| Compound | Symmetry | Theory | Result |
|---|---|---|---|
| InAuCuSb | P3m1 | GGA-PBEsol | cell parameter a 4.224 Å; unit-cell parameter c 5.248 Å; mass density 10.18 g/cm^3; mean NN distance 2.665 Å |
| TiNb2CN2 | P-6m2 | GGA-PBEsol | lowest zone-centre optic mode frequency (negative when imaginary) 140.9 cm⁻¹; 300 K lattice-scattering resistivity in the basal plane 30.59 μΩ·cm; 300 K lattice-scattering resistivity along c 43.75 μΩ·cm; total EPC strength λ 0.631; conduction-electron mean free path at 300 K 3.241 nm |